PBE predicts that hexagonal W2Co3P [P63/mmc, no. 194] has a lattice constant a of 4.750 Å and a lattice constant c of 7.300 Å.
PBE gives cubic YSi3 [Pm-3m, no. 221] (at 10 GPa) a mean Fermi velocity of 7.582 10⁵ m/s.
PBE gives LaAgOS [P4/nmm] an energy of formation of -2.00 eV per atom.
HSE06@PBE gives orthorhombic PbGePBr [Pmn21, no. 31] a computed smallest direct gap of 1.462 eV.
LDA gives monoclinic Zr2SnMoSe8 [P2/m, no. 10] (remark: doubtful: it includes the strain energy of another functional's geometry) an energy of formation of -0.79 eV per atom.
MACE-MPA-0 (machine-learned potential) gives cubic TiTaRuCu [F-43m, no. 216] (at 4 GPa) a lowest optical phonon at the zone centre (negative if imaginary) of 110.8 cm⁻¹.
PBEsol gives hexagonal Co4NiGe [P-6m2, no. 187] (at 5 GPa) a density of states within about 0.2 eV of the Fermi level of 1.297 states/eV per atom, a spin polarisation near the Fermi level of -61.27 % and a largest spin moment on one atom of 1.456 μB.
PBE predicts that zinc-blende Si0.5Ge0.5 (+1.2% biaxial strain in the (110) plane) has an energy relative to the unstrained cell of 3.403 meV/atom and a mean in-plane stress, positive in tension of 2.024 GPa.
PBE gives cubic Cs2TlGaF6 [Fm-3m, no. 225] a Poisson's ratio (Hill average) of 0.335, a longitudinal speed of sound in a polycrystal of 3.115 km/s, a transverse speed of sound in a polycrystal of 1.552 km/s and an elastic Debye temperature of 189.7 K.
LDA predicts that monoclinic Ga4Al4NP7 [Cm, no. 8] has an energy of formation of -0.51 eV per atom.
PET-OMat-S (machine-learned potential) predicts that orthorhombic LaAu [Cmcm, no. 63] (+0.5% biaxial strain in the (001) plane) (remark: without LO-TO splitting) has a top optical phonon of 109 cm⁻¹.
HSE06@PBE gives PbHfO2S [P4/mmm] a computed band gap of 2.04 eV.
PBE predicts that rhombohedral Ta3W4 [R3, no. 146] (+3% shear strain between [1-100] and [11-20]) has a density of states within about 0.2 eV of the Fermi level of 0.637 states/eV per atom, an energy relative to the unstrained cell of 4.538 meV/atom and a shear stress of 2.918 GPa.
SevenNet-0 (machine-learned potential) predicts that orthorhombic CaPbTi2O6 [Pmm2, no. 25] has a shear modulus (Hill average) of 36.63 GPa, a Young's modulus (Hill average) of 92.75 GPa, a Poisson's ratio (Hill average) of 0.266, a longitudinal speed of sound in a polycrystal of 4.652 km/s, a transverse speed of sound in a polycrystal of 2.627 km/s and an elastic Debye temperature of 363.3 K.
PBEsol gives cubic ScPtAgGa [F-43m, no. 216] a computed band gap of 0.00 eV.
PET-OMat-S (machine-learned potential) predicts that trigonal ordered ZnS0.5Se0.5 [P3m1, no. 156] (P3m1 order with 12% unlike pairs) has an energy of formation of -0.75 eV per atom.